Computed values

Within RPBE on r²SCAN+rVV10 geometries, single Ta adatom on a free-standing pristine 1T-TiS₂ monolayer (remark: the same calculation in r2SCAN+rVV10 missed its lab check; a lower state that displaces an atom of the sheet isn't counted) is found to have a −ΔE_ads at the most stable site, relative to the free atom of 6.93 eV.
Within r²SCAN+rVV10, an unsupported (100) nanosheet comprising 2 cationic layers of orthorhombic Pca21-Hf₀.₅Zr₀.₅O₂ (polar axis [001], Hf planes alternating with Zr planes, O → 2 F substitution at a coverage of 2 per 26 Å² on each surface) (remark: not checked against measurements) is found to have a mean bond length of F bound to 1 cation (at the polarization's negative face) of 1.89 Å, a mean Bader charge of F bound to 1 cation (at the polarization's negative face) of -0.66 e, a mean bond distance from F to its 2 nearest-neighbor cations at the surface the polarization points away from of 2.10 Å, a ⟨q_Bader⟩ of F bound to 2 cations at the P− face of -0.73 e, a mean bond distance from O to its 3 nearest-neighbor cations at the surface the polarization points away from of 2.11 Å and a ⟨q_Bader⟩ of O bound to 3 cations at the P− face of -1.32 e.
Within PBEsol, randomly distributed substitutional Si on Ta sites in tantalum disilicide (P6₂22) (defect-to-lattice-site ratio 12.2:100, corresponding to 37% of the tantalum positions) (remark: the lattice partly rebuilt itself on relaxing) is found to have a volumetric mass density of 6.81 g/cc and a relative volume difference from the pristine crystal with the same number of sites (uncertain by 0.5 percentage points or more) of 2.9 %.
The migration of a lattice Al atom into a neighboring V_Al site in Re₂Al (I4/mmm) (migration path of 4.22 Å, initial-to-final site vector (-1, 1, 0) in crystal coordinates) was studied in LAK + a wind-force scattering model (remark: the same calculation in r2SCAN missed its lab check; its sign is often wrong in transition metals), where its K (= Z*w·ρ, j ∥ jump direction, negative along the electron flow) equals 22 μΩ-cm.
Within DD-r²SCAN, Re on Hf's site in monoclinic HfO2 (P21/c) (net spin 0 μB at charge +3 and 1 μB at charge +2) (remark: such values missed their lab check) is found to have a Franck–Condon relaxation energy in charge state +3 after a vertical transition from charge state +2 of 0.89 eV, a Huang–Rhys factor in charge state +3, starting from the geometry of charge state +2 of 20, an effective vibrational energy ħΩ of the charge +3 state along the +3/+2 configuration coordinate of 37 meV, a Franck–Condon relaxation energy in charge state +2 after a vertical transition from charge state +3 of 0.97 eV, a Huang–Rhys factor in charge state +2, starting from the geometry of charge state +3 of 22 and an effective vibrational energy ħΩ of the charge +2 state along the +3/+2 configuration coordinate of 37 meV.
Within r2SCAN, an O atom (bonded to 3 Ga; 2.70 Å from the defect) at an O vacancy holding two H (charge 0; as two H on metals; the missing O was bonded to 1 In and 2 Ga; nearest metals Ga at 2.1 Å, Ga at 2.4 Å, In at 2.5 Å, Ga at 2.9 Å and Ga at 3.3 Å) in amorphous In-Ga-Zn-O (In:Ga:Zn = 1:4:1) (remark: not checked against measurements; a learned potential made the glass; with the core hole its sign may differ) is found to have an initial-state O 1s core-level binding energy shift relative to the O average in the defect-free film of 0.11 eV and an initial-state oxygen 1s core-electron binding energy minus that of the same atom without the defect of -0.43 eV.
the reaction Ta(N(CH3)2)(NH2)* → Ta(N(CH3)2)(NH)* + H* on N-terminated ε-TaN(10-11) was studied in RPBE//rev-vdW-DF2, where its forward activation barrier from the adsorbed reactant equals 0.60 eV.
non-polar orthorhombic (Pbcn) HfO2 with Zr on 25% of the cation sites, with the dopants filling adjacent cation planes in turn, normal to the polar phase's a axis (fully relaxed Hf₂₄Zr₈O₆₄ supercell) was studied in PBEsol (remark: not checked against measurements), where its energy relative to the polar orthorhombic Pca2_1 phase equals 74.6 meV per formula unit.
The reaction O-H* + (O)2Si(OEt)2* → (O)3Si(OEt)* + EtOH (later ligand exchange; following O-H* + Si(OEt)4 → O-Si(OEt)3* + EtOH and then O-H* + O-Si(OEt)3* → (O)2Si(OEt)2* + EtOH; the grafted Si is bonded to two O of the surface) on amorphous SiO2 with 4.1 OH per nm² (1.45 nm² cell) was studied in ωB97M-V//r²SCAN+rVV10 (remark: not checked against measurements; one patch of a glass that a learned potential made), where its ΔEr at the best site identified, products at infinite separation equals 1.54 eV.
Within B2GP-PLYP-D3(BJ)//ωB97X-D3(BJ), the GaFI + I⁺ + 2e⁻ channel in the electron ionization of gas-phase GaFI₂ (remark: not checked against measurements) is found to have a minimum energy thermochemically required for the reaction at 0 K of 13.13 eV.
Within LAK, AlB2-type magnesium diboride (P6/mmm) (remark: not checked against measurements) is found to have a ρλ along the a axis at constant λ of 8.79 ×10⁻¹⁶ Ω m², a ρ₀λ product along c (constant mean free path approximation) of 10.9 ×10⁻¹⁶ Ω m² and a direction-averaged ρ₀λ product (constant mean free path approximation) of 9.41 ×10⁻¹⁶ Ω m².
An As dopant on a B site in zinc-blende boron monophosphide (F-43m) (defect charge +1, spin magnetic moment 1 μB) was studied in r²SCAN + T-matrix (remark: not checked against measurements; leaves out scattering by the defect's spin or reorientation), where its phonon-scattering resonance frequency f_res equals 4.0 THz.
A C atom (bonded to F and 2 C, and to 2 Co of the surface) of intact adsorbed hexafluorobutadiene on clean Co(0001) (at a coverage of 1.19/nm²) was studied in RPBE ΔSCF on r²SCAN+rVV10 geometries (remark: not checked against measurements), where its core-level C 1s binding-energy shift (relative to C bonded to 2 C and F in gaseous C4F6, after adding the adsorbate-free surface's work function) equals -2.67 eV.
Tricarbonyl(trimethylenemethane)ruthenium adsorbed on a full inhibitor layer of trimethoxy(propyl)silane (bound by Si(nPr)(OMe)3 + H* → SiC5H13O2* + CH4O; 1.6 per nm²), less one molecule per cell, on amorphous Ta2O5 with 4.7 OH per nm² (1.27 nm² cell) was studied in r²SCAN+rVV10 (remark: not checked against measurements; one patch of a glass that a learned potential made; the slab has a lower form), where its molecular adsorption energy (negative if bound) equals -0.71 eV.
polar orthorhombic (Pca21) ZrO2 with Ca on 3.12% of the cation sites and Ta on 6.25% of the cation sites (stress-free, one quasi-random Zr29Ta2CaO64 cell, single domain, axis 1 the long one and 3 along the polarization as counted from fluorite) was studied in r2SCAN (remark: not checked against measurements), where its piezoelectric strain constant d33 equals -1.8 pm/V, its piezoelectric strain constant d31 equals -4.5 pm/V, its piezoelectric strain constant d32 equals -2.8 pm/V, its piezoelectric strain constant d15 equals -3.7 pm/V, its piezoelectric strain constant d24 equals 9.1 pm/V and its piezoelectric strain coefficient d33,f of a laterally clamped film, along c equals -3.91 pm/V.
Within r²SCAN ΔSCF on r²SCAN+rVV10 geometries, a C atom (bonded to 3 H and C) of intact adsorbed acetic acid on clean Cu(111) (at a coverage of 1.14/nm²) (remark: not checked against measurements) is found to have an initial-state part of the C 1s XPS chemical shift relative to carbon with 3 H and one C as bonded neighbors in AcOH vapor (work function of the surface before adsorption added) of 1.10 eV.
the transition state of the gas-phase reaction HfI4 + HOSiH2OSiH2OH → Hf(OSiH2OSiH2OH)I3 + HI (singlet path, step 1 of 2; path: proton relay through the neighboring OH; second reactant: a molecular model of a pair of neighbouring silanols; surface modeled: silica) was studied in ωB97X-D3(BJ), where its hafnium–oxygen distance for the bond that the reaction forms equals 1.98 Å, its MBO(Hf–O) for the bond formed during the reaction equals 0.83, its hydrogen–iodine distance for the bond that the reaction forms equals 2.12 Å, its MBO(H–I) for the bond formed during the reaction equals 0.37, its hydrogen–oxygen distance for the bond that the reaction forms equals 0.99 Å and its MBO(H–O) for the bond formed during the reaction equals 0.85.
Substitutional Al on the Ga site at the (0001) extrinsic stacking fault in gallium(III) nitride (P6₃mc) (q = 0) was studied in r2SCAN (remark: not checked against measurements), where its E_seg at the site nearest the fault plane, negative for binding equals 0.017 eV, its E_seg at the most stable site near the fault, negative for binding equals 0.002 eV and its Δγ per 1% of sites (dilute random solution estimate) equals 0.8 mJ/m².
gaseous AlMe(hfac)⁺ (singlet, cation of: (hexafluoroacetylacetonato)(methyl)aluminium) was studied in ωB97X-D3(BJ), where its ZPVE equals 2.878 eV.
Cr-substituted wurtzite AlN (16.7% cation-site substitution) (stress-free, Al₄₀Cr₈N₄₈ SQS supercell, one configuration) was studied in HSE06 (remark: not checked against measurements), where its lattice parameter a equals 3.149 Å and its lattice constant c equals 4.920 Å.
Within B2GP-PLYP-D3(BJ)//ωB97X-D3(BJ), the MoF₄(NCO) + F⁺ + 2e⁻ channel in the electron ionization of gas-phase MoF₅(NCO) (remark: not checked against measurements) is found to have a minimum energy thermochemically required for the reaction at 0 K of 21.06 eV.
An O atom (neighbours Zn at 1.88 Å (which has 3 O), Zn at 2.09 Å (4 O), In at 2.13 Å (5 O), In at 2.26 Å (6 O); 2.23 Å from the defect) at an O vacancy (charge +2; the missing O was bonded to 1 Ga and 2 Zn; nearest metals Zn at 1.9 Å, Zn at 2.1 Å, Ga at 2.6 Å, Ga at 3.1 Å and Zn at 3.2 Å) in amorphous In-Ga-Zn-O (In:Ga:Zn = 1:1:2) was studied in HSE06 ΔSCF on r²SCAN geometries (remark: not checked against measurements; a learned potential made the glass; without the cell's charged background, about 0.2 eV higher per unit of positive charge), where its O 1s BE shift vs. mean O BE of the defect-free film equals 0.06 eV.
wurtzite-structure AlN containing 8.33 at.% beryllium and 8.33 at.% tin relative to total cations (stress-free, Al₄₀Be₄Sn₄N₄₈ SQS supercell, one configuration) was studied in r²SCAN+rVV10, where its longitudinal acoustic velocity along c (open circuit) equals 10.12 km s⁻¹.
the gas-phase reaction [GeEt2]2 → 2 GeEt2 was studied in a collision-limit estimate on PBE0-D3(BJ) (remark: not checked against measurements), where its log10 of an upper bound on the high-pressure rate constant in s⁻¹ at 200 °C equals 0.5, its log10 of an upper bound on the high-pressure rate constant in s⁻¹ at 300 °C equals 3.9 and its log10 of an upper bound on the high-pressure rate constant in s⁻¹ at 400 °C equals 6.2.